Simulation summary

Calculations on YGe in Pnma with SevenNet-l3i5 (machine-learned potential) yield a volume per atom of 23.0 Å³/atom. With r²SCAN+rVV10, we obtain for FeW7B4 in C2/m (close pair) a near-Fermi-level density of states (DOS, window half-width ≈ 0.4 eV) of 0.454 states/eV per atom, a spin polarization near the Fermi level of -12.21 %, a total magnetization of the cell of 4.805 μ_B and a largest local spin magnetic moment μ_spin of 2.587 μ_B. Calculations on Ru2CuO6 in P4_2/mnm with vdW-DF yield a near-Fermi-level density of states (DOS, window half-width ≈ 0.4 eV) of 0.601 states/eV per atom. Calculations on the (110) surface plane of SrPdTe in I4_1md (14.1 Å film) with optB88-vdW yield an electron affinity χ of 3.42 eV. With LDA, we obtain for Ge substituting for Bi (site 3 of 4) in BiBr in P-1 (1 in 16) (remark: doubtful: the moment doesn't fit the electron count, so bands are partly filled on this k-mesh) a theoretical energy gap between occupied and unoccupied states of 0.000 eV. With r2SCAN, we obtain for Ti substituting for Nb (TiNb) in Ta2NbWC3 in R3m (1 in 4) a near-Fermi-level density of states (DOS, window half-width ≈ 0.4 eV) of 0.363 states/eV per atom. Calculations on Cu substituting for Ni in TiTaNiAu in P4mm (1 in 8) with PBEsol yield a substitution energy of 0.56 eV. Calculations on Sc2TaB2 in C2/c with r2SCAN yield a bulk elastic modulus of 102 GPa. As measured, NiTiO3 (trigonal, R-3) has an ordered moment of 2.2 μB (for Ni, 4.2 K). Calculations on NiTiO3 in R3c with mTASK (remark: not the ground state) yield a largest local spin magnetic moment μ_spin of 1.715 μ_B. With HSE06, we obtain for Bi substituting for Sb (BiSb) (3-fold site) in Ra3Mg2Sb4 in C2/m (1 in 16) a theoretical energy gap between occupied and unoccupied states of 0.128 eV. Calculations on the (110) surface plane of EuHg in Pm-3m (5.4 Å film) with PET-OMat-S (machine-learned potential) yield a surface energy of 0.47 J/m2. Calculations on Sn substituting for Ge (SnGe) (3-fold site) in LaPtGe2 in P2_1/m (1 in 16) with vdW-DF3-opt2 (remark: doubtful: it includes the strain energy of another functional's geometry) yield a substitution energy of 0.32 eV.